DFT results

At the PBEsol level, CsNa2P (space group R-3m) (remark: doubtful: the gap is so narrow that the bands may be inverted) shows an effective mass of electrons of 0.09 m₀. According to r2SCAN+rVV10, MgO5Zr2 (space group Cmcm) has an effective mass of electrons of 1.58 m₀. According to PBEsol, AlGaN5Sc3 (space group I4mm) (remark: doubtful: the gap is so narrow that the bands may be inverted) has an effective mass of electrons of 0.21 m₀. At the PBEsol level, NaPSe2 (space group R3m) (remark: doubtful: the gap is so narrow that the bands may be inverted) shows an effective mass of electrons of 0.15 m₀.